Calculated properties

crystal	space group	case	functional	remark	max. atomic spin moment ms [μB]
ramsdellite MnO2	Pnma	(100) surface, 9.0 Å film	PBE+U	not the ground state	3.230